Calculated properties

Cu4CoPtNi2 (P4/mmm) | MACE-MPA-0 (machine-learned potential) | average volume per atom 12 Å^3/atom
In3Al4P3As4 (R3m), +1.6% biaxial strain in the (0001) plane | PBE | orientationally averaged effective hole mass (harmonic average) 0.228 m_e
CsCl-type AlRu, (111) in-plane biaxial strain of +1% | PBEsol | lowest ω_opt(Γ) (< 0 if imaginary) 306.4 cm^-1
Fe21Lu2B6 (Fm-3m, No. 225) | PBE | theoretical band gap on the k-point mesh, which may exceed the true gap (0 if below 0.1 eV) 0.00 eV
4H-SiC | PBE | lowest ω_opt(Γ) (< 0 if imaginary) 190.9 cm^-1
orthorhombic WTe2, under uniaxial strain of +1% in the [010] direction | PBE+D3(BJ) | average DOS within approximately ±0.4 eV of the Fermi level 0.306 states/eV per atom | strain energy 1.153 meV atom⁻¹ | tension-positive uniaxial stress 1.434 GPa
ZnFe2Na3F9 (P4/mmm, No. 123) | PBE+U | average volume per atom 14 Å^3/atom
TaNbP2 (Pc), -1% biaxial strain in the (001) plane | PBEsol | strain energy 3.954 meV atom⁻¹ | average of the two in-plane principal stresses (tension taken as positive) -4.179 GPa
Cd3ZnSe4 (Cm) | PBE | theoretical E_g 0.6 eV
RuZrSr2O6 (I4/m, No. 87), +3.6% biaxial strain parallel to (001), zero out-of-plane strain | r²SCAN | avg. NN distance r_NN 2.172 Å | smallest first-neighbour distance of oxygen 1.982 Å | maximum distance from O to its first-shell neighbors 2.128 Å
CaF2-type CoSi2 | PBE+SOC | theoretical E_g 0.0 eV
TiZrBa2O6 (Amm2, No. 38) | PBE | mass density 5.986 g/cc | avg. NN distance r_NN 2.203 Å | cell length a 4.160 Å | lattice constant b 8.245 Å | length of lattice vector c 8.245 Å | average Ba-site bond length (8 nearest neighbors) 2.920 Å
marcasite-type FeSe2, (010) in-plane biaxial strain of +2% | PBE (remark: without LO-TO splitting) | highest phonon wavenumber at q = 0 (without LO–TO splitting) 294 cm^-1
ZrHf3O8 (P-42m, No. 111), under uniaxial strain of -3% in the [001] direction | HSE06@PBE | theoretical E_g 6.1 eV
Se (Pm-3m), +3.6% biaxial strain in the (001) plane | r2SCAN+D3(BJ) | average DOS within approximately ±0.2 eV of the Fermi level 0.524 states/eV per atom | average of the two in-plane principal stresses (tension taken as positive) 4.445 GPa
Ge4S2SeTe (Cm), +3% uniaxial strain along [001] | GW (G0W0@PBE) | theoretical E_g 0.3 eV